DFT results

| Compound | Space group | Theory | Remark | Formation enthalpy [eV atom⁻¹] | experimental value |
|---|---|---|---|---|---|
| Sc2BN3 | P-3m1 | DFT-LDA | - | -1.22 | - |
| BaTaAsO2 | P4/mmm | SevenNet-l3i5 (machine-learned potential) | - | -1.80 | - |
| HfPdSe4 | P2/m | PET-OMAD-S (machine-learned potential) | doubtful: it includes the strain energy of another functional's geometry | -0.72 | - |
| GaAl5P5As | Cm | DFT-LDA | doubtful: it includes the strain energy of another functional's geometry | -0.54 | - |
| Ag3SBr | R32 | DFT-LDA | - | -0.20 | - |
| InAl4GaN6 | P3m1 | DFT-LDA | - | -1.27 | - |
| Nb3MoO6 | R3 | DFT (PBEsol) | - | -2.20 | - |
| Pb3GeO4 | Cm | SevenNet-0 (machine-learned potential) | doubtful: it includes the strain energy of another functional's geometry | -1.11 | - |
| LaFeIn2 | Cmmm | DFT (PBEsol) | - | -0.20 | - |
| GaN | P63/mmc | r2SCAN meta-GGA | doubtful: it includes the strain energy of another functional's geometry | -0.21 | GaN (P63mc): formation enthalpy -160 kJ/mol |
| Ge4SSe3 | P4/mmm | DFT (PBEsol) | - | -0.25 | - |
| GeSi9 | Cm | DFT (PBE) | - | 0.01 | - |